Calculated properties

## Li$_2$S$_4$SnZn (No. 7)
r2SCAN+rVV10 results
V/N: 21.1 Å^3/atom

## AuBa$_8$N$_4$ (No. 166)
r2SCAN+rVV10 results
B$_0$: 28 GPa